Computed values

* low-cristobalite SiO₂(101) (OCH₃ coverage: 4.9 nm⁻²), band of the Si-O stretch of O bonded to C and Si (mixed with the O-C stretch of CH3 bonded to O; motion of the slab's own bonds; 8 modes per cell), simulation cell of 1.6 nm²: r²SCAN+rVV10 (remark: such values missed their lab check in r2SCAN+rVV10; less sure, as it couples to atoms that were held) min. harmonic freq. in the band 821 1/cm, maximum harmonic wavenumber among the band's modes 850 1/cm, harmonic vibrational frequency for an electric field normal to the surface 850 1/cm, harmonic frequency ω as probed by a surface-parallel IR field 828 1/cm